Within DD-PBE0 on HSE06 geometries, an O_{P}-Zn_{Ga} pair in GaP (charge -1, spin 1/2, about Cs symmetry, nucleus: P with 4 Ga at 2.35 to 2.38 Å, 2.38 Å from the atom with the most spin, mean of 2 alike) (remark: this charge is never the stable one; the isotropic part lacks core polarization) is found to have a ³¹P Fermi contact hyperfine constant of 104 MHz and a ³¹P anisotropic hyperfine coupling constant b (A∥ = a + 2b) of 14.1 MHz.